Simulation summary

| Compound | Symmetry | System | Method | Surface relaxation Δz of the outer Mg atoms (relative to the slab center, outward positive) [Å] |
|---|---|---|---|---|
| Mg3NF3 | Pm-3m | (210) surface, ending in half a plane of MgF2 over Mg2NF | DFT-r2SCAN | 0.40 |